Computed values

When Ni4Li3SbO8 (C2/m, #12) is calculated with r²SCAN+U, the compression modulus is 141 GPa.
We ran r²SCAN+rVV10 on Sc2N (R-3m, #166) and found that its compression modulus is 108 GPa.
When Au(NO2)(NO3)4 (P21/c) is calculated with r²SCANh, the low-frequency dielectric constant is 4.5.
We ran DFT (r2SCAN) on Ca2Hf3O8 (C2/m) (remark: without LO-TO splitting) and found that its highest-frequency Γ mode without LO–TO splitting is 660 1/cm.
When Ni7Co3 (C2/m, #12) is calculated with DFT (r2SCAN), the avg. imaginary dielectric constant from band-to-band transitions (800–2500 nm) is 40.5, the mean absorption cross section per unit volume of a small sphere in water at wavelengths from 700 to 1350 nm is 3.6 μm² per μm³ and the mean absorption cross section per unit volume of a small sphere in water at wavelengths from 400 to 700 nm is 12.0 μm² per μm³.
When CuSb (P63/mmc, #194) is calculated with the Boltzmann equation for a metal (r²SCAN, scaled by Ziman's formula, with PBEsol's spin-orbit correction), the phonon-limited resistivity at 77 K from the Ziman formula (r2SCAN, including any spin-orbit correction) is 3.00 μΩ-cm.
When SrCuF4 (I4/mcm) is calculated with r²SCAN+U, the crystal density is 4.45 g/cm³ and the energy relative to competing phases is -9 meV per atom.
We ran DFT (r2SCAN) on the ZrLi2O3 (021) surface (C2/m, #12) and found that its surface energy is 0.87 J/m^2.
We ran DFT (r2SCAN) on the (001) surface of CoRhAs (Pnma) and found that its surface energy is 1.48 J/m^2.
We ran r²SCAN+rVV10 on Sn2MgHo2 (P4/mbm, #127) and found that its compression modulus is 70 GPa.
When CrNbSi (P-62m, #189) is calculated with DFT (r2SCAN), the crystal density is 6.52 g/cm³, the energy relative to competing phases is 29 meV per atom, the cohesion energy is 5.31 eV atom⁻¹ and the Fermi-level density of states is 0.48 per eV per atom. In experiments on it, the density is 6.6 g/cm³ (Fe2P type, direct density measurement).
We ran TASK on Rb4TeO5 (I4) and found that its calculated min. direct gap minus Eg (TASK mGGA) is 0.00 eV.
We ran r²SCAN+rVV10 on the Zn2SiTe4 (105) surface (I-4, #82) and found that its surface energy is 0.56 J/m^2.
When RhV8 (I4/mmm, #139) is calculated with DFT (r2SCAN) (remark: the magnetic order is undecided), the net spin moment is 0.05 μ_B/atom.
We ran hybrid DFT (HSE06) on In2AgSbTe2 (I-4m2, #119) and found that its calculated minimum direct band gap is 0.47 eV, its calculated E_gap with SO coupling is 0.24 eV, its crystal density is 5.73 g/cm³ and its energy relative to competing phases is 9 meV per atom.
When AgBiOTe (P4/nmm) is calculated with hybrid DFT (HSE06), the calculated Eg is 0.59 eV.
We ran r²SCAN+rVV10 on the (210) surface of ZrSb (P213) and found that its vacuum work function is 4.32 eV.
When Ag2BaTlTe4 (I4mm, #107) is calculated with r²SCAN+rVV10, the G-modulus is 17 GPa and the E-modulus is 44 GPa.
We ran DD-r²SCANH with spin-orbit coupling on SnGa2MgN4 (I-42m, #121) and found that its DD-r²SCANH direct–fundamental gap difference Eg,dir − Eg is 0.00 eV.
When CaFe2O4-type Y2SrO4 is calculated with r²SCAN with independent particles and HSE06's gap, at long wavelengths, the Δn(ω→0) in the IPA is 0.034 and the n(0) (IPA) is 1.90.
We ran DFT (r2SCAN) on the Nb2Mg2O7 (010) surface (C2/m, #12) and found that its surface energy is 0.78 J/m^2.
When IrCu3 (R-3m) is calculated with r²SCAN, from the Fermi surface, the mean plasma energy ħω_p is 6.61 eV.
We ran r²SCAN+rVV10 on CdBaAsF (P4/nmm, #129) and found that its crystal density is 6.21 g/cm³, its energy relative to competing phases is -31 meV per atom and its cohesion energy is 3.99 eV atom⁻¹.
We ran r²SCAN+rVV10 on Ga2Cu2Se3S (C2, #5) and found that its calculated Eg is 0.77 eV. Experiment gives CuGaS0.5Se1.5 (alloy, I-42d) an optical gap of 1.67 eV (absorption).